Computed values

LAK with a full core hole on r2SCAN geometries gives an O atom (of a hydroxyl; neighbours Ga at 1.89 Å (which has 4 O), Ga at 1.92 Å (4 O); H at 0.973 Å; 0.97 Å from the defect) at interstitial H (charge +1; as a hydroxyl; nearest metals Ga at 2.4 Å, Ga at 2.5 Å, Ga at 2.7 Å, Ga at 3.0 Å and Ga at 3.5 Å) in amorphous Ga<sub>2</sub>O<sub>3</sub> (a-Ga<sub>2</sub>O<sub>3</sub>) (1 eV broadening, energy scale calibrated to ZnO's measured peak) (remark: not checked against measurements; a learned potential made the glass; includes a lasting rearrangement of the glass) a maximum cross-section σ<sub>max</sub> of the 1st of 2 O K-edge absorption peaks of 1.70 Mb and an oxygen K-edge photoabsorption cross section at peak 2 of 2 of 1.16 Mb.
r2SCAN with half a core hole predicts that an O atom (neighbours Zn at 1.98 Å (which has 4 O), Ga at 2.00 Å (5 O), Zn at 2.05 Å (4 O), In at 2.28 Å (6 O)) in a-InGaZnO (In:Ga:Zn = 2:1:3) (defect-free, quenched sample 6, 1 eV broadening, energy scale calibrated to ZnO's measured peak) (remark: not checked against measurements; a learned potential made the glass) has a maximum cross-section σ<sub>max</sub> of the 1st of 2 O K-edge absorption peaks of 1.48 Mb and an oxygen K-edge photoabsorption cross section at peak 2 of 2 of 0.69 Mb.
LAK with a full core hole on r2SCAN geometries predicts that an O atom (neighbours Zn at 2.07 Å (which has 4 O), In at 2.12 Å (5 O), In at 2.14 Å (6 O), In at 2.15 Å (5 O)) in amorphous In-Zn oxide (In:Zn = 2:1) (defect-free, quenched sample 4, 1 eV broadening, energy scale calibrated to ZnO's measured peak) (remark: not checked against measurements; a learned potential made the glass) has a maximum cross-section σ<sub>max</sub> of the 1st of 2 O K-edge absorption peaks of 0.82 Mb and an oxygen K-edge photoabsorption cross section at peak 2 of 2 of 0.84 Mb.
r2SCAN with half a core hole gives an O atom (neighbours Ga at 1.98 Å (which has 6 O), In at 2.10 Å (6 O), In at 2.14 Å (6 O)) in amorphous ternary oxide containing indium and gallium in a mole ratio of 2 to 1 (defect-free, quenched sample 2, 1 eV broadening, energy scale calibrated to ZnO's measured peak) (remark: not checked against measurements; a learned potential made the glass) a maximum cross-section σ<sub>max</sub> of the 1st of 4 O K-edge absorption peaks of 0.90 Mb, an oxygen K-edge photoabsorption cross section at peak 2 of 4 of 1.15 Mb, a peak absorption cross section σ<sub>peak</sub> at the oxygen K edge (3rd peak out of 4) of 0.81 Mb and an O K-edge XAS peak cross-section (peak 4 of 4) of 0.46 Mb.
r2SCAN with half a core hole predicts that an O atom (neighbours In at 2.06 Å (which has 5 O), In at 2.07 Å (5 O), In at 2.07 Å (6 O); 2.51 Å from the defect) at an O vacancy (charge 0; the missing O was bonded to 4 In; nearest metals In at 1.9 Å, In at 2.0 Å, In at 2.4 Å, In at 2.5 Å and In at 3.6 Å) in amorphous In<sub>2</sub>O<sub>3</sub> (a-In<sub>2</sub>O<sub>3</sub>) (1 eV broadening, energy scale calibrated to ZnO's measured peak) (remark: not checked against measurements; a learned potential made the glass; it may ionize in a larger cell) has a maximum cross-section σ<sub>max</sub> of the 1st of 2 O K-edge absorption peaks of 0.85 Mb and an oxygen K-edge photoabsorption cross section at peak 2 of 2 of 0.93 Mb.
r2SCAN with half a core hole gives an O atom (neighbours Zn at 1.87 Å (which has 4 O), In at 2.00 Å (4 O), In at 2.16 Å (6 O)) in InGaZnO<sub>4</sub> (amorphous, low density, 5.24 g/cm³) (defect-free, quenched sample 7, 1 eV broadening, energy scale calibrated to ZnO's measured peak) (remark: not checked against measurements; a learned potential made the glass) a maximum cross-section σ<sub>max</sub> of the 1st of 4 O K-edge absorption peaks of 0.52 Mb, an oxygen K-edge photoabsorption cross section at peak 2 of 4 of 0.86 Mb, a peak absorption cross section σ<sub>peak</sub> at the oxygen K edge (3rd peak out of 4) of 0.96 Mb and an O K-edge XAS peak cross-section (peak 4 of 4) of 0.47 Mb.
r2SCAN with a full core hole gives an O atom (neighbours Ga at 1.88 Å (which has 5 O), In at 2.01 Å (4 O), In at 2.09 Å (6 O)) in amorphous In-Ga oxide (In:Ga = 1:5) (defect-free, quenched sample 7, 1 eV broadening, energy scale calibrated to ZnO's measured peak) (remark: not checked against measurements; a learned potential made the glass) a maximum cross-section σ<sub>max</sub> of the 1st of 5 O K-edge absorption peaks of 0.42 Mb, an oxygen K-edge photoabsorption cross section at peak 2 of 5 of 0.78 Mb, a peak absorption cross section σ<sub>peak</sub> at the oxygen K edge (3rd peak out of 5) of 0.86 Mb, an O K-edge XAS peak cross-section (peak 4 of 5) of 0.69 Mb and an O K-edge XAS peak cross-section (peak 5 of 5) of 0.47 Mb.
LAK with a full core hole on r2SCAN geometries predicts that an O atom (neighbours Zn at 1.90 Å (which has 4 O), In at 2.13 Å (6 O), In at 2.17 Å (6 O), In at 2.40 Å (6 O)) in amorphous In-Ga-Zn oxide (In:Ga:Zn = 5:1:6) (defect-free, quenched sample 7, 1 eV broadening, energy scale calibrated to ZnO's measured peak) (remark: not checked against measurements; a learned potential made the glass) has a maximum cross-section σ<sub>max</sub> of the 1st of 3 O K-edge absorption peaks of 1.00 Mb, an oxygen K-edge photoabsorption cross section at peak 2 of 3 of 0.79 Mb and a peak absorption cross section σ<sub>peak</sub> at the oxygen K edge (3rd peak out of 3) of 0.32 Mb.
LAK with a full core hole on r2SCAN geometries predicts that an O atom (of a hydroxyl; neighbours Ga at 1.93 Å (which has 5 O), In at 2.41 Å (7 O); H at 0.971 Å; 0.97 Å from the defect) at interstitial H (charge +1; as a hydroxyl; nearest metals Ga at 2.3 Å, In at 2.7 Å, Ga at 3.1 Å, In at 3.3 Å and Ga at 3.3 Å) in amorphous In-Ga oxide (In:Ga = 1:2) (1 eV broadening, energy scale calibrated to ZnO's measured peak) (remark: not checked against measurements; a learned potential made the glass) has a maximum cross-section σ<sub>max</sub> of the 1st of 3 O K-edge absorption peaks of 1.55 Mb, an oxygen K-edge photoabsorption cross section at peak 2 of 3 of 0.88 Mb and a peak absorption cross section σ<sub>peak</sub> at the oxygen K edge (3rd peak out of 3) of 0.45 Mb.
r2SCAN with a full core hole predicts that an O atom (neighbours Ga at 1.80 Å (which has 5 O), Zn at 2.00 Å (5 O), In at 2.12 Å (5 O); 3.04 Å from the defect) at an O vacancy (charge +2; the missing O was bonded to 2 Ga and 1 Zn; nearest metals Ga at 1.9 Å, Zn at 2.1 Å, Ga at 2.6 Å, Ga at 3.2 Å and Zn at 3.3 Å) in a-InGaZnO (In:Ga:Zn = 1:3:2) (1 eV broadening, energy scale calibrated to ZnO's measured peak) (remark: not checked against measurements; a learned potential made the glass) has a maximum cross-section σ<sub>max</sub> of the 1st of 2 O K-edge absorption peaks of 0.89 Mb and an oxygen K-edge photoabsorption cross section at peak 2 of 2 of 0.79 Mb.
LAK with a full core hole on r2SCAN geometries predicts that an O atom (neighbours Zn at 2.00 Å (which has 4 O), Ga at 2.05 Å (5 O), In at 2.15 Å (6 O), In at 2.32 Å (6 O)) in a-InGaZnO (In:Ga:Zn = 2:3:1) (defect-free, quenched sample 2, 1 eV broadening, energy scale calibrated to ZnO's measured peak) (remark: not checked against measurements; a learned potential made the glass) has a maximum cross-section σ<sub>max</sub> of the 1st of 3 O K-edge absorption peaks of 1.50 Mb, an oxygen K-edge photoabsorption cross section at peak 2 of 3 of 0.58 Mb and a peak absorption cross section σ<sub>peak</sub> at the oxygen K edge (3rd peak out of 3) of 0.44 Mb.
r2SCAN with half a core hole predicts that an O atom (neighbours Ga at 1.90 Å (which has 5 O), Ga at 1.92 Å (4 O), Zn at 2.08 Å (4 O), Zn at 2.31 Å (4 O)) in a-InGaZnO (In:Ga:Zn = 1:2:1) (defect-free, quenched sample 8, rearranged to a lower form, 1 eV broadening, energy scale calibrated to ZnO's measured peak) (remark: not checked against measurements; a learned potential made the glass) has a maximum cross-section σ<sub>max</sub> of the 1st of 2 O K-edge absorption peaks of 1.05 Mb and an oxygen K-edge photoabsorption cross section at peak 2 of 2 of 1.41 Mb.
r2SCAN with half a core hole predicts that an O atom (neighbours In at 2.17 Å (which has 5 O), In at 2.20 Å (5 O), In at 2.29 Å (5 O), In at 2.45 Å (5 O); 2.4 Å from the defect) at an O vacancy (charge +2; the missing O was bonded to 3 In; nearest metals In at 2.5 Å, In at 2.6 Å, In at 2.6 Å, In at 3.4 Å and In at 3.4 Å) in amorphous ternary oxide containing indium and zinc in a mole ratio of 5 to 1 (1 eV broadening, energy scale calibrated to ZnO's measured peak) (remark: not checked against measurements; a learned potential made the glass) has a maximum cross-section σ<sub>max</sub> of the 1st of 3 O K-edge absorption peaks of 1.53 Mb, an oxygen K-edge photoabsorption cross section at peak 2 of 3 of 0.81 Mb and a peak absorption cross section σ<sub>peak</sub> at the oxygen K edge (3rd peak out of 3) of 0.43 Mb.
r2SCAN with half a core hole predicts that an O atom (neighbours Ga at 1.85 Å (which has 4 O), Ga at 1.92 Å (4 O), Zn at 1.95 Å (3 O); 1.98 Å from the defect) at an O vacancy (charge +2; the missing O was bonded to 2 Ga and 1 Zn; nearest metals Ga at 2.3 Å, Zn at 2.3 Å, Ga at 2.4 Å, Ga at 3.1 Å and Ga at 3.4 Å) in amorphous ternary oxide containing gallium and zinc in a mole ratio of 2 to 1 (1 eV broadening, energy scale calibrated to ZnO's measured peak) (remark: not checked against measurements; a learned potential made the glass) has a maximum cross-section σ<sub>max</sub> of the 1st of 4 O K-edge absorption peaks of 1.13 Mb, an oxygen K-edge photoabsorption cross section at peak 2 of 4 of 1.23 Mb, a peak absorption cross section σ<sub>peak</sub> at the oxygen K edge (3rd peak out of 4) of 0.78 Mb and an O K-edge XAS peak cross-section (peak 4 of 4) of 0.52 Mb.
LAK with a full core hole on r2SCAN geometries predicts that an O atom (neighbours Ga at 2.00 Å (which has 6 O), In at 2.14 Å (6 O), In at 2.19 Å (6 O), In at 2.25 Å (5 O)) in a-InGaZnO (In:Ga:Zn = 5:1:3) (defect-free, quenched sample 6, 1 eV broadening, energy scale calibrated to ZnO's measured peak) (remark: not checked against measurements; a learned potential made the glass) has a maximum cross-section σ<sub>max</sub> of the 1st of 3 O K-edge absorption peaks of 0.93 Mb, an oxygen K-edge photoabsorption cross section at peak 2 of 3 of 0.67 Mb and a peak absorption cross section σ<sub>peak</sub> at the oxygen K edge (3rd peak out of 3) of 0.81 Mb.
LAK with a full core hole on r2SCAN geometries gives an O atom (neighbours Zn at 1.98 Å (which has 4 O), Zn at 2.05 Å (4 O), Zn at 2.05 Å (4 O), In at 2.22 Å (5 O); 2.46 Å from the defect) at an O vacancy (charge +2; the missing O was bonded to 1 In and 3 Zn; nearest metals Zn at 2.2 Å, In at 2.3 Å, Zn at 2.3 Å, Zn at 2.5 Å and Zn at 3.3 Å) in amorphous ternary oxide containing indium and zinc in a mole ratio of 1 to 5 (1 eV broadening, energy scale calibrated to ZnO's measured peak) (remark: not checked against measurements; a learned potential made the glass) an O K-edge peak absorption cross section (single peak) of 1.21 Mb.